First-principles data

At the MACE-MPA-0 (machine-learned potential) level, LaO6TaZr [P-31c, no. 163] shows a c44 of 51.45 GPa, a Hill-averaged Poisson ratio of 0.320, a speed of sound (longitudinal, polycrystalline) of 5.727 km/s, a polycrystalline shear wave velocity of 2.945 km/s and a Debye characteristic temperature from elastic data of 399.9 K.
At the HSE06 level, Cd3MgS2SeTe [Amm2, no. 38] shows an ω_max(Γ) of the simulation cell of 333.4 cm-1 and a formation energy referenced to the Amm2 phases of MgCd3SeTe3 and MgCd3SeS3 of 27.64 meV atom⁻¹.
According to r²SCAN, CuHfPdSi2 [I-4m2, no. 119] has an electronic DOS in a window of about ±0.2 eV centered on the Fermi energy of 0.252 states/eV per atom.
According to HSEsol, Br5FrK4 [Immm, no. 71] has a calculated minimum direct band gap of 5.102 eV.
At the PBEsol+SOC level, MoNi4 [R-3m] shows a largest atomic spin magnetic moment of 0.535 μ_B and a magnitude of the largest atomic orbital magnetic moment of 0.046 μ_B.
According to HSE12s, Ca3GaO [Pm-3m, no. 221] has a calculated band-gap energy of 0.00 eV.
According to LDA, CdSnPAs [I212121] (remark: without LO-TO splitting) has a highest-frequency Γ mode without LO–TO splitting of 327 cm-1.
At the r²SCAN level, SrCuInS3 [Cmcm] shows a CBM effective mass of 0.25 m0.
According to PBEsol, Cs2LuS4Sc [P-3m1, no. 164] (remark: without LO-TO splitting) has a highest-frequency Γ mode without LO–TO splitting of 332 cm-1.
According to mBJ, LiLaSe2 [P-3m1] has a CBM effective mass of 1.52 m0.
According to r²SCAN, Y2LuAlO6 [R-3] (remark: doubtful) has a hole effective mass m_h* harmonically averaged over directions of 1.272 m0.
At the r2SCAN+D3(BJ) level, Au2Ga2SeTe3 [C2, no. 5] ((001) biaxial strain, ε = -2.4%) shows a calculated band-gap energy of 0.00 eV.